DFT results

Formula  Symmetry  Case  Theory  Remark  Result
Ni2AuCu  I-4m2  (100) surface, 7.3 Å film  DFT-PBEsol  -  density of states within about 0.2 eV of the Fermi energy 1.302 states/eV per atom; degree of spin polarisation around EF -67.97 %; highest spin magnetic moment among all atomic sites 0.588 μB
Hf2TaMoSi2(010) surface  Pmc2_1, orthorhombic  16.5 Å slab  vdW-DF-cx  -  density of states within about 0.2 eV of the Fermi energy 0.471 states/eV per atom
Mg3Sc3Pd2Au  P-62m  (10-10) surface, 18.7 Å film  DFT-PBEsol  -  density of states within about 0.2 eV of the Fermi energy 0.850 states/eV per atom
Mn3Pt(111) surface  Pm-3m, cubic  4.1 Å slab  DFT-PBEsol  -  density of states within about 0.2 eV of the Fermi energy 1.530 states/eV per atom; highest spin magnetic moment among all atomic sites 0.000 μB
TiVMoCo  F-43m  (110) surface, 8.4 Å film  DFT-PBEsol  -  density of states within about 0.2 eV of the Fermi energy 0.924 states/eV per atom
Hf2TiNi  P4/mmm, tetragonal  -  hybrid DFT (HSE06)  -  density of states within about 0.2 eV of the Fermi energy 0.836 states/eV per atom; avg. Fermi velocity vF 3.195 10⁵ m/s
lithium ytterbium oxide  -  (001) film, thickness ~7 Å, Fe replacing the outermost Yb atoms  rMS-RPBEl  4f moments left out  density of states within about 0.2 eV of the Fermi energy 0.074 states/eV per atom; degree of spin polarisation around EF -45.86 %; highest spin magnetic moment among all atomic sites 4.032 μB
Rh4PtGa5  P4/mmm  (110) surface, 8.3 Å film  DFT (r2SCAN)  -  density of states within about 0.2 eV of the Fermi energy 0.436 states/eV per atom
VWCr2(110) surface  Fm-3m, cubic  4.2 Å slab  DFT-PBEsol  -  density of states within about 0.2 eV of the Fermi energy 1.595 states/eV per atom
SrAu2ZnGa  I-4m2, tetragonal  -  hybrid DFT (HSE06)  -  density of states within about 0.2 eV of the Fermi energy 0.404 states/eV per atom
Pd3AuSb8  R-3  (0001) surface, 11.3 Å film  DFT-PBEsol  -  density of states within about 0.2 eV of the Fermi energy 0.477 states/eV per atom
Hf3TaSe4Te4  Cm, monoclinic  sheet, layer number N = 1  DFT (LDA)  -  density of states within about 0.2 eV of the Fermi energy 0.414 states/eV per atom
Sr2PdAl  R3m  (11-20) surface, 8.7 Å film  DFT (r2SCAN)  doubtful  density of states within about 0.2 eV of the Fermi energy 0.901 states/eV per atom
Au9Sn(010) surface  C2/m, monoclinic  4.2 Å slab  hybrid DFT (HSE06)  -  density of states within about 0.2 eV of the Fermi energy 0.306 states/eV per atom
Co4NiCu2  R3m, rhombohedral  -  r2SCAN+rVV10  -  density of states within about 0.2 eV of the Fermi energy 0.721 states/eV per atom; degree of spin polarisation around EF -62.84 %; highest spin magnetic moment among all atomic sites 1.959 μB
cobalt digermanide(101) surface  I4/mcm, tetragonal  7.5 Å slab  DFT-PBEsol  -  density of states within about 0.2 eV of the Fermi energy 0.572 states/eV per atom
MgTi(101) surface  P4/nmm, tetragonal  16.4 Å slab  DFT (LDA)  -  density of states within about 0.2 eV of the Fermi energy 0.775 states/eV per atom
Y3InS(100) surface  Cmcm, orthorhombic  5.8 Å slab  hybrid DFT (HSE06)  -  density of states within about 0.2 eV of the Fermi energy 0.662 states/eV per atom
V3Ru2Fe2  -  (0001) film, ca. 12 Å thick, in the ordered crystal's own setting, outermost Fe sites occupied by Co  DFT (r2SCAN)  doubtful  density of states within about 0.2 eV of the Fermi energy 0.455 states/eV per atom; degree of spin polarisation around EF -10.32 %; highest spin magnetic moment among all atomic sites 2.674 μB
FeCoNi2  P-3m1, trigonal  -  HISS  -  density of states within about 0.2 eV of the Fermi energy 0.383 states/eV per atom; degree of spin polarisation around EF -50.15 %
TaWMo2  Immm  (010) surface, 9.0 Å film  DFT (LDA)  -  density of states within about 0.2 eV of the Fermi energy 0.728 states/eV per atom
TaMoN2  P-6m2, hexagonal  -  DFT (r2SCAN)  -  density of states within about 0.2 eV of the Fermi energy 0.357 states/eV per atom
MgIn3Sn2(010) surface  Cmmm, orthorhombic  7.1 Å slab  HISS  doubtful  density of states within about 0.2 eV of the Fermi energy 0.472 states/eV per atom
CaLa4N4  I4/m  (001) surface, 5.3 Å film  DFT-PBEsol  -  density of states within about 0.2 eV of the Fermi energy 0.444 states/eV per atom